DFT results

According to r²SCAN+rVV10, Sr2BiInSe5 (space group Cmc21) has a formation energy from the elements of -1.39 eV per atom.

According to r²SCAN+rVV10, InBa$_{3}$Sb$_{3}$ (space group Cmce) has a formation energy from the elements of -1.12 eV per atom.

At the r²SCAN+rVV10 level, Hg$_{2}$GeTe$_{4}$ (space group I-4) shows a formation energy from the elements of -0.13 eV per atom.

At the r2SCAN level, IrNb$_{2}$Ta (space group P4$_{2}$/mmc) shows a formation energy from the elements of -0.51 eV per atom.

At the r2SCAN level, Pt$_{2}$Co (space group I4$_{1}$/amd) shows a formation energy from the elements of -0.13 eV per atom.

At the r²SCAN+rVV10 level, FrP15 (space group P-1) shows a formation energy from the elements of -0.12 eV per atom.

According to r2SCAN, AlMnAu$_{2}$ (space group P4/mmm) has a formation energy from the elements of -0.37 eV per atom.

At the r2SCAN level, Ti6IrN (space group P-1) shows a formation energy from the elements of -0.80 eV per atom.